Calculated properties

compound	system	theory	remark	result
amorphous SiO2 with 4.1 OH per nm²	etch step (*O)3Si(OH) + H2O(g) + H2O(g) → (*O)2Si(OH)2 + *OH + H2O(g) (H2O breaking the Si-O back bond, with a second H2O as the proton's relay), at a site where one Si atom starts bonded to O at 1.59, O at 1.61, O at 1.64, O at 1.65 Å, 1.45 nm² cell	r2SCAN+rVV10	one patch of a glass that a learned potential made; one site of one small amorphous model; the surface is metastable, as it has a lower form	lower bound on the imaginary-mode wavenumber of the transition state 406 cm^-1
Si(100)-(2×1):OH,H (1 OH + 1 H per dimer, all OH on one side of the row)	reaction O-H* + SiH(NMe2)3 → O-SiH(NMe2)2* + HNMe2 (first ligand exchange), periodic cell with a 1.18 nm² cross section	r2SCAN+rVV10	so low a frequency is only rough	imaginary wavenumber of the transition state (lower limit) 94 cm^-1
(2×1)-reconstructed Ge(100) surface with each dimer atom capped by a single H	etch step (*Ge)2(*GeH)GeH + HF(g) + H2O(g) → (*Ge)2GeHF + *GeH2 + H2O(g) (HF breaking the Ge-Ge dimer bond, with H2O as the proton's relay), periodic slab with a lateral area of 1.28 nm²	r2SCAN+rVV10	so low a frequency is only rough	lower bound for the imaginary wavenumber at the transition state 103 cm^-1
H-covered Si0.5Ge0.5(100) surface (2×1, 1 H on each dimer atom)	etch step (*Ge)2(*GeH)SiH + H2O(g) → (*Ge)(*GeH)SiH(OH) + *GeH (H2O breaking the Si-Ge back bond), Si site with initial bond lengths Si-H 1.49 Å and Si-Ge 2.38, 2.39, 2.45 Å, breaking the 2.39 Å bond, 1.22 nm² cell	r2SCAN+rVV10	one random arrangement of the alloy; so low a frequency is only rough	lower bound for the imaginary wavenumber at the transition state 183 cm^-1
monolayer h-BN	etch step F2(g) → F (near the surface, with no covalent bond to it) + F (on 1 B) (F2 breaking its F-F bond), periodic slab with a lateral area of 1.35 nm²	r2SCAN+rVV10	so low a frequency is only rough	lower bound for the imaginary wavenumber at the transition state 198 cm^-1
amorphous Ta2O5 with 4.7 OH per nm²	reaction C2H3O2* + H2 → AcOH + H* at a full inhibitor layer of acetic acid (bound by AcOH + OH* → C2H3O2* + H2O; 3.9 per nm²), 1.27 nm² cell	r2SCAN+rVV10	one patch of a glass that a learned potential made; the reference surface relaxed to a lower form; the slab has a lower form	lower limit on the imaginary-mode wavenumber at the TS 208 cm^-1; zero-point energy correction to the transition-state energy relative to the separated reactants 0.14 eV
hydroxylated anatase TiO2(001) with 4.7 μ1-OH per nm²	etch step *Ti + *OH + HF(g) + HF(g) → *Ti-F + HF(g) + H2O(g) (HF turning OH into H2O, with a second HF as the proton's relay), lateral cell area of 1.28 nm²	r2SCAN+rVV10	-	lower bound on the imaginary-mode wavenumber of the transition state 89 cm^-1
NH2/NH-terminated β-Si3N4(0001) (6.0 NH2/nm², 6.0 NH/nm²)	etch step (*N)2(*NH)Zr(NH2) + HF(g) → (*N)2(*NH)ZrF + NH3(g) (HF replacing NH2; Zr in place of the reacting Si atom; the site also has a dative bond to *NH), periodic slab with a lateral area of 1.50 nm²	r2SCAN+rVV10	the saddle covers only a later part of the step; the saddle may be that of another motion; so low a frequency is only rough	lower bound for the imaginary wavenumber at the transition state 108 cm^-1
amorphous HfO2 with 6.7 OH per nm²	reaction APTES → C9H22NO3Si* + H* (by N-H scission; APTES = (3-aminopropyl)triethoxysilane), 1.19 nm² cell	r2SCAN+rVV10	an unconfirmed saddle; one patch of a glass that a learned potential made	lower limit on the imaginary-mode wavenumber at the TS 123 cm^-1
pristine (0001) facet of α-Al2O3	etch step *Al + *OH + HBr(g) → *Al-Br + H2O(g) (HBr turning OH into H2O; once the site has reacted with 1 HBr), periodic slab with a lateral area of 1.37 nm²	r2SCAN+rVV10	so low a frequency is only rough	lower bound for the imaginary wavenumber at the transition state 127 cm^-1
a-Si2N2O (1.7 NH2 nm⁻², 3.4 OH nm⁻², 3.4 NH nm⁻²)	etch step (*NH)2(*O)Si(OH) + HF(g) + NH3(g) → (*NH)(*O)SiF(OH) + *NH2 + NH3(g) (HF breaking the Si-N back bond, with NH3 as the proton's relay), Si site with initial bond lengths Si-O 1.62, 1.66 Å and Si-N 1.70, 1.73 Å, breaking the 1.73 Å bond, 1.18 nm² cell	r2SCAN+rVV10	one patch of a glass that a learned potential made; one site of one small amorphous model; the surface is metastable, as it has a lower form	lower bound for the imaginary wavenumber at the transition state 245 cm^-1
a-WO3 with 4.1 OH/nm² (W native oxide model)	reaction O-H* + MoF6 → O-MoF5* + HF, lateral cell area: 1.46 nm²	r2SCAN+rVV10	one patch of a glass that a learned potential made	lower limit on the imaginary-mode wavenumber at the TS 259 cm^-1
clean (110) surface of InP	reaction SiH4(g) → SiH3* + H* (dissociative adsorption; SiH3 goes to the P atom and H to the In atom) at two top atoms that surface each other across a trough (bare In and bare P), periodic cell with a 1.47 nm² cross section	r2SCAN+rVV10	so low a frequency is only rough	imaginary wavenumber of the transition state (lower limit) 141 cm^-1